DFT-r2SCAN gives a F–Zr defect pair (F_O–Zr_Sc) in cubic Sc2O3 (Sc site (6 × O, 2.08–2.16 Å), q = -2) (remark: such values missed their lab check, which had only other elements) an initial-state Sc 2p core-level binding energy shift relative to the pristine crystal for an atom 4.4 Å from the defect center of -0.60 eV, an initial-state Sc 2p core-level binding energy shift relative to the pristine crystal for an atom 4.5 Å from the defect center of -0.89 eV and an initial-state Sc 2p core-level binding energy shift relative to the pristine crystal for an atom 4.6 Å from the defect center of -0.99 eV.